Computed values

- solid Al(thf)Br3, molecular crystal, space group P21, an ordered model of a disordered crystal: rev-vdW-DF2 (remark: this method missed its lab check on differences between like compounds) Δ_subE_ZPE -0.7 kJ mol⁻¹